Computed values

complex of added H and an O dangling bond (two Al nearest neighbors) in the vicinity of the a-Al2O3/single-layer MoS2 interface, 2.1 Å deep in a-Al2O3, measured from interface 2
functional: r²SCAN+rVV10
remark: one site in one model; shallow levels aren't counted; a lower structure may be missing
energetically favored charge state across the whole bandgap of monolayer (ML) MoS2: 0.00 e

perovskite (BaTiO3)_8 cell with 1 Ba missing and Ta occupying 2 of the Ti positions, most stable configuration found, fully relaxed, monoclinic Cm, pseudocubic a ≤ b ≤ c
functional: r²SCAN+rVV10
remark: not checked against measurements; includes local shifts around the defects
average polar displacement of Ti along a: 0.078 Å
mean polar displacement Δ_Ti along b: 0.078 Å
mean Ti polar displacement ⟨uc⟩: 0.130 Å

unsupported 5-cation-layer (111) slab cleaved from ferroelectric o-Hf0.5Zr0.5O2 (Pca21), polarization along the c axis, alternating Hf/Zr layers, coverage of 6 H2O per 45 Å² on each surface
functional: one-shot HSE06 on r²SCAN+rVV10 orbitals and geometries
remark: not checked against measurements; some molecules are loosely bound and turn easily; sensitive to the arrangement of H; the k-mesh can miss a band edge
χ (bulk CBM, P⁺ surface): 0.02 eV
EA (bulk band edge, negative polar face): 2.77 eV

Sc,H-codoped polar orthorhombic HfO2 (Pca2₁) with Sc on 3.12% of cation sites and H on 1.56% of anion sites, fully relaxed, one Hf31ScO63H special quasirandom structure (SQS), single-domain, x_1 along the long axis and x_3 along P, with P referenced to fluorite
functional: r2SCAN meta-GGA
remark: not checked against measurements
stiffness matrix element C44: 94 GPa
stiffness matrix element C55: 92 GPa
stiffness matrix element C66: 133 GPa

P21/c monoclinic phase of ZrO2 with Bi dopants at 6.25% of cation sites and charge-neutralizing O vacancies at 1.56% of sites, relaxed lattice parameters and positions (zero stress), one Zr30Bi2O63 SQS, no configurational averaging
functional: r²SCAN+rVV10
remark: not checked against measurements
energy above the polar orthorhombic phase (Pca2_1): -16.7 meV per formula unit

amorphous HfO2 with 6.7×10¹⁴ OH/cm², reaction ZrCp(NMe2)3 → Zr(C5H5)(NMe2)2* + NMe2* (ZrCp(NMe2)3 = (cyclopentadienyl)tris(dimethylamido)zirconium), 1.19 nm² periodic slab, gas held at 10 Pa
functional: transition-state theory on optB88-vdW//r²SCAN+rVV10
remark: r2SCAN+rVV10 missed its lab check on sticking probabilities; a lower path may exist; includes a rearrangement of the surface; one patch of a glass that a learned potential made; the saddle may be that of another motion; with estimated vibrations
log10[k(250 °C)/s⁻¹] for the adsorbed precursor state reacting: -1.0

porous organosilicate glass (SiCOH) with two methyl groups to three Si (modelled as Si27C18O45H54), reaction Si-CH3 + HCl → Si-Cl + CH4 of one molecule with one Si-CH3 bond, at one 1.83 Å bond picked as typical, with the attacked Si bonded to 3 O and 1 C, and the leaving C to 3 H and 1 Si at angles of 110°, 111° and 111° to the bond
functional: r²SCAN+rVV10
remark: not checked against measurements; the glass is a bond-switching model
energy of the pre-reaction complex relative to the gas-phase molecule and the bare glass: -0.40 eV

ZrO2:In,Nb (6.25 and 6.25 cat%, respectively) in the monoclinic P21/c phase, relaxed lattice parameters and positions (zero stress), one Zr28In2Nb2O64 SQS, no configurational averaging
functional: DFT-LDA
remark: not checked against measurements
shortest pseudocubic lattice parameter: 5.076 Å
intermediate pseudocubic lattice parameter: 5.176 Å
largest of the three pseudocubic cell lengths: 5.233 Å

reactant complex of the gas-phase reaction Ru(C2H5)Cp(CO) + B(OH)(OSiH3)2 → RuH(OB(OSiH3)2)(C2H5)Cp(CO), singlet; second reactant: a molecular model of boron's hydroxyl; surface modeled: silica
functional: PW6B95-D3(BJ)//ωB97X-D3(BJ)
remark: not checked against measurements
H_rel (298 K, separated reactants as zero): -29.7 kJ/mol

amorphous Al2O3 with 7.2 OH per nm², reaction Mo(CO)6 → Mo(CO)5* + CO at a full inhibitor layer of 2,2,6,6-tetramethyl-3,5-heptanedione (enol) (bound by Hthd + OH* → C11H19O2* + H2O; 1.8 per nm²), 1.11 nm² cell
functional: optB88-vdW//r²SCAN+rVV10
remark: not checked against measurements; a structure isn't fully relaxed; from a constrained structure, not a true saddle; one patch of a glass that a learned potential made; the slab has a lower form
transition-state energy relative to the separated reactants: 4.22 eV
activation energy from the adsorbed state: 4.77 eV

dissociation step *Al(CH3)3 → *Al(CH3)2 + *CH3 on the (110) facet of IrAl terminated by both Al and Ir
functional: rev-vdW-DF2
remark: this method puts whole depositions too far uphill; a bond is so stretched that an adsorbate may be little more than its pieces
reaction energy with each species adsorbed separately: -0.26 eV

the gas-phase reaction SnCl3(hfac) → SnCl3 + hfac, hfac: hexafluoroacetylacetonato
functional: a collision-limit estimate on ωB97M(2)//PBE0-D3(BJ)
remark: not checked against measurements
log₁₀ of the upper-bound high-pressure-limit rate coefficient in s⁻¹ at 200 °C: -13.0
log₁₀ of the upper-bound high-pressure-limit rate coefficient in s⁻¹ at 300 °C: -7.1
log₁₀ of the upper-bound high-pressure-limit rate coefficient in s⁻¹ at 400 °C: -2.9